Simulation summary

ordered CaGa0.5Al1.5 [R-3m] by DFT (r2SCAN) => resistivity times mean free path along worst axis 11.8 ×10⁻¹⁶ Ω m²
C13H12N4O7 [P-1] by hybrid DFT (HSE06) => calculated least direct gap 2.92 eV, calculated band gap with spin-orbit coupling 2.85 eV
TlPb2InF8 [P2/m] by r²SCAN shifted to the HSE06 gap => onset of direct absorption at 1 per μm 4.68 eV, calculated onset above band gap 0.34 eV, onset of direct absorption at 10 per μm 5.37 eV, direct absorption at 589 nm 0.00 per μm, efficiency of an ideal solar cell 0.5 μm thick by direct absorption 0.0 %
ScMgCu4Al2 [P4/mmm] by DFT (r2SCAN) (remark: metallic, and in good metals electrons carry most of the heat) => bulk over shear modulus 2.14, longitudinal sound speed 5.73 km/s, transverse sound speed 3.07 km/s, mean sound speed 3.43 km/s, Debye temperature 421 K, minimum lattice thermal conductivity 1.1 W/(m K)